Calculated properties

r²SCAN+rVV10//rev-vdW-DF2 gives the reaction Ti(CH3)Cl3* → Ti(CH2)Cl3* + H* on Al-terminated γ-TiAl(110) precovered with 8.8 Cl per nm² (1.37 nm² cell) (remark: the same calculation in rev-vdW-DF2 missed its lab check on clean surfaces' barriers; the surface itself rearranges; the layer rearranges into a lower form than its reference; an adsorbed state may be short-lived; the layer has a lower arrangement that the search missed; counts from the reactant's rearranged layer; the search may have missed a lower arrangement of the layer; may include a further rebuilding of the surface; the layer is metastable; the slab's lower magnetic state isn't used) an E_TS − E_IS, with the adsorbed reactant as initial state of 1.30 eV.

binary-encounter-Bethe (BEB) theory on G0W0 levels//ωB97X-D3(BJ) gives gaseous Co(C2Me2)(CO)(NO) (name: (2-butyne)(carbonyl)(nitrosyl)cobalt) (remark: not checked against measurements; spin-contaminated) an electron-impact ionization rate constant (Maxwellian EEDF, T_e = 2 eV) of 6.8e-16 m³/s, an electron-impact ionization rate constant (Maxwellian EEDF, T_e = 3 eV) of 4.4e-15 m³/s, an electron-impact ionization rate constant (Maxwellian EEDF, T_e = 5 eV) of 2.6e-14 m³/s and an electron-impact ionization rate constant (Maxwellian EEDF, T_e = 10 eV) of 1.3e-13 m³/s.

HSE06 on r²SCAN geometries gives a Ga atom (with a share of the trapped electrons; neighbours O at 1.94, 1.95 and 1.95 Å; nearest metal Zn at 2.35 Å; 2.52 Å from the defect) at interstitial H (charge -1; as a hydroxyl; nearest metals Ga at 2.5 Å, Zn at 2.6 Å, Zn at 2.7 Å, Ga at 2.7 Å and Ga at 3.6 Å) in amorphous gallium zinc oxide with an atomic Ga:Zn ratio of 1:1 (remark: such values missed their lab check; a learned potential made the glass; metals trap two of the electrons; includes a lasting rearrangement of the glass) a gallium-71 quadrupolar coupling C_Q of -36.2 MHz and an asymmetry parameter of the nuclear quadrupole interaction of 0.28.

r²SCAN+rVV10 predicts that an individual Ni atom on the (10-10) surface of Ru (remark: this method missed its lab check on barriers; the slab's magnetism may be an artefact) has an E_d (hopping, easiest direction) of 0.399 eV.

r²SCAN+rVV10//rev-vdW-DF2 predicts that the reaction SiHCl3* → SiHCl2* + Cl* on Si-terminated CoSi2(111) precovered with 1.3 iPr-amd per nm² (1.49 nm² cell, iPr-amd: N,N'-diisopropylacetamidinate) (remark: the same calculation in rev-vdW-DF2 missed its lab check on clean surfaces' barriers) has an E_TS − E_IS, with the adsorbed reactant as initial state of 0.97 eV, a reverse barrier height, E_b,rev, from products at infinite separation on the surface of 2.24 eV and an apparent activation energy relative to the gas-phase reactant of 0.55 eV.

ωB97M-V/C-PCM//B3LYP-D4 predicts that aqueous In-O scission with HCl as the etching species (InCl₂(H₂O)-OIn(OH)₂(H₂O) cluster for In₂O₃) (3 further explicit waters, etchant at 1 mol/L, its parts already together, a path on which the metal first binds the new group) (remark: this method missed its lab check; includes the metal's uptake of water; the metal may hold too few waters; forms with a further bridge, which can be much lower, were left out) has a ΔG of the reactant complex vs. separated reactants (25 °C) of -104.6 kJ mol⁻¹, an activation free energy from the separated reactants to the first transition state (In–Cl bond formation) at 25 °C of -108.0 kJ mol⁻¹, a relative Gibbs energy ΔG of the intermediate (bond uncleaved, incoming non-water group bound to the metal, 25 °C, separated reactants as zero) of -148.3 kJ mol⁻¹, a free energy of the second transition state (In–O bond breaking) relative to the isolated reactants at 25 °C of -99.5 kJ mol⁻¹ and a G_rel of the product complex (25 °C, reference: infinitely separated reactants) of -102.2 kJ mol⁻¹.

rev-vdW-DF2 gives RhCl₃ adsorbed on C₂H₅-precovered Rh(111) with 5.0 C₂H₅ per nm² (1.01 nm² cell) (remark: an adsorbed state may be short-lived; it may split as it lands) a shortest bond between an Rh atom of the adsorbate and an Rh atom of the surface of 2.50 Å, a smallest bond length between Cl of the adsorbate and Rh of the surface of 2.35 Å and a longest Rh-Cl bond length in the adsorbate of 2.43 Å.

HSE06 predicts that Al on Ti's site next to Ga on Ti's site in rutile TiO2 in P42/mnm (charge -1, spin 1/2, about C1 symmetry, nucleus: Al with 6 O at 1.86 to 1.96 Å, part of the defect, 1.96 Å from the atom with the most spin) (remark: this charge is never the stable one; the isotropic part lacks core polarization) has a smallest-magnitude principal value of the ²⁷Al hyperfine tensor of -16.4 MHz, a principal ²⁷Al hyperfine coupling of second-largest magnitude of -19.5 MHz and an aluminum-27 A-tensor principal value with the largest magnitude of -19.7 MHz.

HSE06 gives Ga-site Sc next to Ga-site Cd in wurtzite GaN in P6₃mc (charge 0, spin 1/2, about Cs symmetry, nucleus: Ga with 4 N at 1.93 to 1.95 Å, 1.95 Å from the atom with the most spin) (remark: the isotropic part lacks core polarization) an isotropic hyperfine parameter a(⁶⁹Ga) of -85.8 MHz and a ⁶⁹Ga anisotropic hyperfine parameter b (A∥ = a + 2b) of 0.97 MHz.

r2SCAN gives an O atom (bonded to 3 In; to 4 In without the defect; 2.44 Å from the defect) at an O vacancy (charge +2; the missing O was bonded to 3 In; nearest metals In at 1.8 Å, In at 2.4 Å, In at 2.5 Å, In at 3.2 Å and In at 3.3 Å) in amorphous In-Ga-Zn-O (In:Ga:Zn = 10:1:1) (remark: such values missed their lab check; a learned potential made the glass) a ¹⁷O C_Q of 4.73 MHz and an asymmetry parameter of the nuclear quadrupole interaction of 0.16.

r²SCAN+rVV10//rev-vdW-DF2 predicts that the surface reaction Si₂H₆(a) → 2 SiH₃(a) on Si-terminated NiSi₂ (111) precovered with 15.6 Ni per square nanometre (1.15 nm² cell) (remark: the same calculation in rev-vdW-DF2 missed its lab check on clean surfaces' barriers; the surface itself rearranges; an adsorbate has partly split) has an E_TS − E_IS, with the adsorbed reactant as initial state of 0.40 eV.

r²SCAN+rVV10 gives layered Al-doped Pca2₁ ZrO₂, Al on 12.5% of cation sites filling adjacent cation planes ⊥ b in turn, with compensating vacancies on 3.12% of O sites (stress-free, Zr28Al4O62 cell, uniform polarization reversal with oxygen crossing the cation planes, through Pbcm) (remark: the polar phase is strongly distorted; includes an atom's hop to another site) a volume per cation site at the transition state of 32.43 Å3 and a calculated band-gap energy (at the transition state) of 3.9 eV.

rev-vdW-DF2 predicts that Sn substituting for one Ni atom in the outermost layer of the ferromagnetic Ni(100) surface has a Sn z-coordinate relative to the top atoms of the clean slab (positive towards vacuum) of 0.55 Å, a Sn displacement from the ideal lattice site of 0.55 Å, a shortest Sn–Ni distance of 2.57 Å, a Bader net atomic charge Q(Sn) of 0.42 e, a change in slab magnetic moment Δμ of -2.1 Bohr magnetons and a greatest distance moved by a host atom of 0.04 Å.

DD-PBE0 predicts that F interstitial in amorphous In-Ga-O (In:Ga = 1:2) (at a site where it rests at charge -1 as a fluoride ion, with F bonded to Ga at 1.98 Å, In at 2.17 Å, In at 2.29 Å, Fermi level at the conduction band minimum, against ½F2) (remark: a learned potential made the glass; not checked against measurements; one site in one model; includes a lasting rearrangement of the glass) has a defect formation energy, q = -1 of -3.48 eV.

HSE06 predicts that Hf on Si's site next to interstitial O in α-quartz SiO2 in P3221 (in its lowest form at each charge) (remark: not checked against measurements) has a relaxation volume in charge state 0 of 30.2 Å3, a formation energy sensitivity to equibiaxial tensile strain in the (001) plane for the defect with charge 0, ∂E_form/∂ε of -92 meV/%, a lowest slope of formation energy vs. tensile strain among defect orientations, uniaxial stress along [100], charge 0 of -63 meV/% and a maximum ∂E_form/∂ε over orientations, uniaxial tension along [100] with lateral relaxation, charge state 0 of -21 meV/%.

harmonic transition-state theory on optB88-vdW//rev-vdW-DF2 gives the reaction Mo(CH2CHCH2)Cp(CO)2* → Mo(cyclo[CCHCHCHCH])(CH2CHCH2)(CO)2* + H* on Mo(321) precovered with 10.8 O per nm² (1.67 nm² cell) (remark: the same calculation in rev-vdW-DF2 missed its lab check on clean surfaces' barriers; an adsorbed state may be short-lived; it may split as it lands; the barrier may be far too high, as the path may not begin at the reactant's lowest pose; may be too fast, as any rise to the separated fragments isn't counted) a log10 of the forward rate constant in s⁻¹ at 200 °C of 0.7, a log10 of the forward rate constant in s⁻¹ at 300 °C of 2.3 and a log10 of the forward rate constant in s⁻¹ at 400 °C of 3.5.